Calculations on the reaction Hf(MeCp)2Me2 → Hf(MeCp)2Me* + Me* (Hf(MeCp)2Me2 = dimethylbis(methylcyclopentadienyl)hafnium) on clean TiN(100) (surface cell area 1.78 nm², p = 10 Pa) with transition-state theory on rev-vdW-DF2//r2SCAN+rVV10 (remark: this method missed its lab check on sticking probabilities; from a constrained structure, not a true saddle; its electronic state is in doubt; with estimated vibrations) yield a decadic logarithm of the rate coefficient in s⁻¹ for reaction out of the adsorbed state at 250 °C of 0.4.
Calculations on the reaction O-H* + Mo(cht)(CO)3 → O-Mo(CO)3(cht·H)* (Mo(cht)(CO)3 = tricarbonyl(cycloheptatriene)molybdenum) on amorphous HfO2 with 6.7 OH per nm² (1.19 nm² cell, gas at 10 Pa) with transition-state theory on rev-vdW-DF2//r2SCAN+rVV10 (remark: this method missed its lab check on sticking probabilities; a higher saddle may lie on the way; a lower path may exist; one patch of a glass that a learned potential made; the product can fall back, so it assumes a further step that takes 1 s; with estimated vibrations) yield a log10(r_net / s⁻¹) per site at 150 °C, competing reactions neglected of -11.5, a log10(r_net / s⁻¹) per site at 250 °C, competing reactions neglected of -12.3, a log10(r_net / s⁻¹) per site at 350 °C, competing reactions neglected of -13.0 and a log10(r_net / s⁻¹) per site at 450 °C, competing reactions neglected of -13.4.
With transition-state theory on rev-vdW-DF2//r2SCAN+rVV10, we obtain for RuO4 adsorbed on a full inhibitor layer of 1-hexyne (bound by BuCCH → C6H9* + ½ H2; 6.3 per nm²) on clean ruthenium (0001) surface (surface cell area 1.57 nm², p = 10 Pa) (remark: not checked against measurements; the adsorbed precursor is ionized, so this holds only at about one per cell; with estimated vibrations) a lg θeq for molecular adsorption at 250 °C, with no reactions considered of -5.5.
Calculations on the reaction C6H9* + H2O → BuCCH + OH* at a full inhibitor layer of 1-hexyne (bound by BuCCH → C6H9* + ½ H2; 6.1 per nm²) on clean copper (111) surface (in-plane cell area 1.48 nm²) with r2SCAN+rVV10 yield a transition-state Bader charge of the reacting C atom of -0.59 e, a transition-state Bader charge of the reacting O atom of -1.12 e and a transition-state Bader charge of the reacting H atom of 0.39 e.
Calculations on the reaction OMe* + MoOCl4 → MoOCl4(OMe)* (bound by one of its O in the place of that OMe) on alpha-cristobalite SiO2(101) with 4.9 surface OCH3 sites/nm² (surface cell area 1.63 nm², p = 10 Pa) with transition-state theory on r2SCAN+rVV10 (remark: this method missed its lab check on sticking probabilities; an unconfirmed saddle; the product can fall back, so it assumes a further step that takes 1 s; with estimated vibrations) yield a log10(r_net / s⁻¹) per site at 150 °C, competing reactions neglected of -9.0, a log10(r_net / s⁻¹) per site at 250 °C, competing reactions neglected of -9.9, a log10(r_net / s⁻¹) per site at 350 °C, competing reactions neglected of -10.7 and a log10(r_net / s⁻¹) per site at 450 °C, competing reactions neglected of -11.2.
Calculations on the reaction [C4H9S]* + WOCl4 → Cl* + [C4H9S]WOCl3 at a full inhibitor layer of butanethiol (bound by BuSH → C4H9S* + ½ H2; 6.1 per nm²), less one molecule per cell, on clean tungsten (110) surface (in-plane cell area 1.48 nm²) with optB88-vdW//r2SCAN+rVV10 (remark: not checked against measurements; the reference layer relaxed to a lower form) yield a reaction energy from the separated reactants to the separated products of 1.13 eV.
With transition-state theory on r2SCAN+rVV10, we obtain for the reaction N-H* + Ru(dmbd)(CO)3 → N-Ru(CO)3(dmbd·H)* (Ru(dmbd)(CO)3 = tricarbonyl(2,3-dimethylbutadiene)ruthenium) on amorphous Si3N4 with 4.3 × 10¹⁴ F/cm² and 4.3 × 10¹⁴ NH/cm² (surface cell area 1.16 nm², p = 10 Pa) (remark: this method missed its lab check on sticking probabilities; its edge-sharing tetrahedra may be unusually reactive; one patch of a glass that a learned potential made; the product can fall back, so it assumes a further step that takes 1 s; the slab has a lower form; with estimated vibrations) a log10(r_net / s⁻¹) per site at 150 °C, competing reactions neglected of -14.9, a log10(r_net / s⁻¹) per site at 250 °C, competing reactions neglected of -13.7, a log10(r_net / s⁻¹) per site at 350 °C, competing reactions neglected of -13.9 and a log10(r_net / s⁻¹) per site at 450 °C, competing reactions neglected of -14.1.
With rev-vdW-DF2//r2SCAN+rVV10, we obtain for the reaction C3H10NSi* → CH3* + C2H7NSi* at a full inhibitor layer of hexamethyldisilazane (bound by SiMe3(NHSiMe3) → SiC3H10N* + SiC3H9*; 1.3 per nm²) on clean molybdenum (110) surface (in-plane cell area 1.54 nm²) (remark: r2SCAN+rVV10 missed its lab check on layers' densities and losses; the products may lie far above their lowest places) a ΔE_rxn to the adsorbed products of -0.47 eV.